DFT results

According to PET-OMat-S (machine-learned potential), Cd3HgS2SeTe (No. 38) has an E_f of -0.45 eV per atom.
According to SG4, YAu6Al (No. 12) (remark: doubtful: it includes the strain energy of another functional's geometry) has an E_f of -0.46 eV per atom.
At the PBEsol level, Cu2Pt2NiAl5 (No. 38) shows an E_f of -0.60 eV per atom.
At the HSE06 level, Cd4HgSeTe4 (No. 44) shows an E_f of -0.55 eV per atom.